First-principles data

* YB6 (Pm-3m), +2.25% biaxial strain in the (111) plane: DFT-LDA volume per atom 9.6 Å³/atom
* Rb2PtCl6 (Fm-3m), lattice parameters set to K2PtCl6 values: TASK computed minimum direct energy gap 2.336 eV
* B6N5P (P-62m): GFN1-xTB (tight binding) volume per atom 9.9 Å³/atom
* PbCdSe2 (P-6m2): PBE+D3(BJ) lattice parameter along the a axis 4.327 Å, unit-cell edge length c 16.58 Å, calculated density 5.900 g cm⁻³, average nearest-neighbour interatomic distance 2.707 Å
* cubic Rb2Se: r2SCAN+D3(BJ)-ATM (remark: without LO-TO splitting) maximum zone-center phonon frequency (no LO-TO splitting) 105 cm-1
* NiTaSe2Te2 (P-6m2): rVV10 volume per atom 23.5 Å³/atom
* NaKNiF4 (I4mm), -2.4% biaxial strain in the (001) plane: MACE-MPA-0 (machine-learned potential) strain energy per atom 5.136 meV/atom, average in-plane normal stress (+ tensile, − compressive) -2.456 GPa
* HfVO4 (Pc), at a pressure of 7.5 GPa: optB88-vdW net spin moment 0.17 Bohr magnetons per atom